ordered K0.4Na1.6O in I4/mmm was studied in GGA-PBE, where its formation energy equals -1.15 eV per atom.

Bi2Al5Se8Br5 in P3m1 was studied in r²SCAN+D4, where its formation energy equals -0.93 eV per atom.

Within r²SCAN, NaMoS2 in P-1 is found to have a formation energy of -1.07 eV per atom.

Within r²SCAN+U, Li2CrTi3O8 in P21/c is found to have a formation energy of -2.94 eV per atom.

Li3FeF6 in C2/m was studied in r²SCAN+U, where its formation energy equals -2.93 eV per atom.

RhPtGa2 in Fm-3m was studied in GGA-PBE, where its formation energy equals -0.54 eV per atom.

NaUSn6 in Fm-3m was studied in GGA-PBE, where its formation energy equals -0.13 eV per atom.

UVS3 in Pnma was studied in r²SCAN, where its formation energy equals -1.66 eV per atom.

Within GGA-PBE, HoZnPO in R-3m is found to have a formation energy of -1.89 eV per atom.

Y3Pd2Si in Pnma was studied in r²SCAN, where its formation energy equals -0.88 eV per atom.

Within r²SCAN+rVV10, Tl2O in R-3m is found to have a formation energy of -0.68 eV per atom. Measurements on it find a formation enthalpy of -178.7 kJ/mol, or -0.6174 eV/atom (298 K).

Li2MgSi in F-43m was studied in GGA-PBE, where its formation energy equals -0.24 eV per atom.